Simulation summary

When Si-site Ag in zinc-blende Si$_{0.5}$Ge$_{0.5}$ (an ordered alloy, charge -2, spin 1/2, about C1 symmetry, nucleus: Ge with 4 Si at 2.40 to 2.41 Å, 3.89 Å from the atom with the most spin) is calculated with HSE06, the atomic spin population (Voronoi partitioning) is 0.032 electrons, the net s-electron spin within the atom's projector augmented-wave sphere is 0.004 electrons, the p-projected spin magnetization within the atom's PAW sphere is 0.016 electrons and the d contribution to the site's PAW-sphere spin magnetisation is 0.001 electrons.
We ran HSE06 on a Si–Nb defect pair (Si$_{\mathrm{Zr}}$–Nb$_{\mathrm{Zr}}$) in m-zirconia (charge -1, spin 1, about C1 symmetry, nucleus: Nb with 7 O at 2.15 to 2.30 Å, part of the defect and with the most spin) and found that its atomic spin population (Voronoi partitioning) is 1.500 electrons, its net s-electron spin within the atom's projector augmented-wave sphere is 0.009 electrons, its p-projected spin magnetization within the atom's PAW sphere is 0.012 electrons and its d contribution to the site's PAW-sphere spin magnetisation is 1.424 electrons.
We ran DD-PBE0 on HSE06 geometries on an Y–Sr defect pair (Y$_{\mathrm{Hf}}$–Sr$_{\mathrm{Hf}}$) in o-hafnium oxide (space group Pca2$_{1}$) (charge 0, spin 1/2, about C1 symmetry, nucleus: Hf with 7 O at 2.06 to 2.20 Å, 2.12 Å from the atom with the most spin) (remark: a lower, rearranged state exists; the electron may be partly the host's own) and found that its atomic spin population (Voronoi partitioning) is -0.018 electrons.
We ran DD-PBE0 on HSE06 geometries on Mo at an interstitial site in 4H-silicon carbide (4H polytype, charge +1, spin 1/2, about C3v symmetry, nucleus: Si with 4 C at 1.86 to 1.89 Å, 4.91 Å from the atom with the most spin, mean of 3 alike) and found that its atomic spin population (Voronoi partitioning) is 0.002 electrons.
When Si-site Re in β-silicon nitride (charge +2, spin 1/2, about Cs symmetry, nucleus: Si with 4 N at 1.70 to 1.80 Å, 3.09 Å from the atom with the most spin, mean of 2 alike) is calculated with r²SCAN on HSE06 geometries, the atomic spin population (Voronoi partitioning) is 0.010 electrons.
When a H–Si defect pair (H$_{\mathrm{i}}$–Si$_{\mathrm{Y}}$) in cubic yttrium oxide (charge +1, spin 1/2, on the Y site with 6 O at a mean 2.28 Å, about C1 symmetry, nucleus: Y with 6 O at 2.22 to 2.34 Å, 3.57 Å from the atom with the most spin) is calculated with PBEsol on HSE06 geometries (remark: this charge is never the stable one), the atomic spin population (Voronoi partitioning) is 0.009 electrons.
When a vacancy–La defect pair (V$_{\mathrm{O}}$–La$_{\mathrm{Hf}}$) in ordered Hf$_{0.5}$Zr$_{0.5}$O$_{2}$ (space group Pc) (polar orthorhombic phase, Hf and Zr in alternate (001) planes, charge 0, spin 1/2, on the O site with 2 Hf and 1 Zr at a mean 2.11 Å, about C1 symmetry, nucleus: O with 2 Hf at 2.08 to 2.33 Å and 2 Zr at 2.17 to 2.23 Å, 2.23 Å from the atom with the most spin) is calculated with r²SCAN on HSE06 geometries, the atomic spin population (Voronoi partitioning) is 0.077 electrons.
We ran DD-PBE0 on HSE06 geometries on Si on La's site next to Sr on La's site in hexagonal La2O3 (space group P-3m1) (charge +1, spin 1/2, about C1 symmetry, nucleus: La with 7 O at 2.34 to 2.77 Å, 2.77 Å from the atom with the most spin) (remark: a lower, rearranged state exists) and found that its atomic spin population (Voronoi partitioning) is -0.005 electrons.